Calculated properties

We ran DD-RSH-CAM on hydrogen in an interstitial position (H_i) in MgCdSe2 (space group P3m1) and found that its transition level ε(+/-) measured from the VBM is 2.20 eV and its transition level ε(+/-) measured down from the CBM is 0.89 eV.
When a (10-1)-oriented surface of CuPt2S4 (space group P2/m) (terminated by Cu over 2 S, from the bulk band edges) is calculated with DFT-HSE06, the ionization energy is 6.1 eV.
We ran DFT-r2SCAN on a (0001)-oriented surface of NiAs-type titanium monoantimonide (terminated by a half layer of Ti over Sb) and found that its average surface stress (fxx + fyy)/2 (positive in tension) is 0.5 N/m.
When As migration by the interstitial mechanism in Ga2O3 (β-phase, charge +5) is calculated with DFT-HSE06 (remark: r2SCAN's barrier changed by +0.31 eV from the smaller supercell to the larger, so it may not be converged in the cell's size; In r2SCAN a form with the displaced host atom further from the guest, or the host further rearranged, lies up to 0.4 eV below the lowest compact form; r2SCAN's value in the smaller cell, where this and the later corrections are taken, differs from the larger cell's by 0.31 eV; this method missed its lab check), the energy barrier to migration along [0 0 1] is 1.38 eV.
We ran r2SCAN with HSE06 band edges on Eu on Y's site in Y3ONS2 (space group C2/m) (site 4i at 0.2 0 0.67) and found that its emission bandwidth at 300 K for hole capture by a center of charge -1 is 0.39 eV.
When a neutral aluminum vacancy (V_Al) in Al2SbP (space group I-42d) (Al-rich growth conditions) is calculated with r2SCAN+rVV10, the E_f is 3.8 eV.
When neodymium on the calcium site (Nd_Ca) in CaCuSF (space group P4/nmm) is calculated with r2SCAN with HSE06 band edges (remark: further charges may be stable), the number of unpaired electrons outside 4f shells in charge state +1 is 0.00 and the number of unpaired electrons outside 4f shells in charge state 0 is 1.
We ran r2SCAN with HSE06 band edges on a zirconium vacancy (V_Zr) in barium zirconium borate (space group R-3) (under the most favorable growth conditions for the defect) and found that its ΔEf(q = +3) with the Fermi energy at the VBM is 6.13 eV, its ΔEf(q = 0) with the Fermi energy at the VBM is 6.64 eV, its ΔEf(q = -1) with the Fermi energy at the VBM is 8.97 eV, its ΔEf(q = -2) with the Fermi energy at the VBM is 10.60 eV, its ΔEf(q = -3) with the Fermi energy at the VBM is 12.64 eV and its ΔEf(q = -4) with the Fermi energy at the VBM is 15.31 eV.